cuprite (Cu₂O) ((001) biaxial strain, ε = +1.5%) was studied in rigid-ion Morse (force field), where its frequency of the lowest Γ-point optical mode (negative values denote imaginary frequencies) equals -50.27 1/cm. AgHgO in No. 123 (pressurized to 2.5 GPa) was studied in PBEsol, where its near-Fermi-level density of states (DOS, window half-width ≈ 0.2 eV) equals 0.392 states/eV per atom and its avg. Fermi velocity v_F equals 5.718 10⁵ m/s. Co₂PtNi₅ in No. 123 was studied in SevenNet-l3i5 (machine-learned potential), where its frequency of the lowest Γ-point optical mode (negative values denote imaginary frequencies) equals 112.7 1/cm. Within SevenNet-l3i5 (machine-learned potential), Sc₃GaAl₄O₁₂ in No. 146 is found to have a frequency of the lowest Γ-point optical mode (negative values denote imaginary frequencies) of 155.5 1/cm. V₂Te₃ in No. 148 was studied in PET-OMat-S (machine-learned potential), where its cell volume per atom equals 25.1 Å³ per atom. Within r2SCAN, TiSi in No. 65 ((010) biaxial strain, ε = +1.5%) is found to have a near-Fermi-level density of states (DOS, window half-width ≈ 0.2 eV) of 0.485 states/eV per atom. wurtzite MgTe in P63mc (-1% biaxial strain in the (11-20) plane) was studied in PET-MAD-S 1.6 (machine-learned potential), where its ΔE vs. the undeformed cell equals 1.076 meV atom⁻¹ and its average of the two in-plane principal stresses (tension taken as positive) equals -0.509 GPa. PbSrTi2O6 in P4mm was studied in r2SCAN, where its ΔE_f equals -3.03 eV/atom. Si₅C₃ in No. 215 ((001) biaxial strain, ε = -1.5%) was studied in Tersoff (force field), where its frequency of the lowest Γ-point optical mode (negative values denote imaginary frequencies) equals 406.6 1/cm. Pt₂CoPdGe₂Si₂ in No. 6 was studied in MACE-MPA-0 (machine-learned potential), where its arithmetic mean of the Voigt and Reuss shear moduli equals 59.93 GPa and its Young's modulus (Voigt–Reuss–Hill average) equals 159.9 GPa. MgCuH3F in Amm2 was studied in PET-MAD-S 1.6 (machine-learned potential), where its cell volume per atom equals 9.5 Å³ per atom. CoNi₃Si₂ in No. 164 was studied in PET-OMat-S (machine-learned potential), where its cell volume per atom equals 10.8 Å³ per atom.